Ni2PdSn2 (space group P3m1) (+1.5% biaxial strain in the (0001) plane) was studied in r2SCAN, where its strain along the (0001) plane normal equals -0.831 %. Within AM05+U, F₃Lu (space group P6₃/mmc, no. 194) (in the unit cell of NpF₃) is found to have a calculated Eg of 6.12 eV. Within PBEsol, Hg₇Se₅Te₂ (space group R3m, no. 160) (-1.5% equibiaxial strain in (0001)) is found to have an energy relative to the unstrained structure of 3.537 meV per atom and a mean in-plane stress (negative in compression) of -1.222 GPa. Within LDA, Br₆Li₂Re (space group P3̄1m, no. 162) (remark: not the ground state) is found to have an elastic stiffness c33 of 34.33 GPa, an elastic stiffness c44 of 6.29 GPa and a Poisson's ratio from the Hill-averaged bulk and shear moduli of 0.272.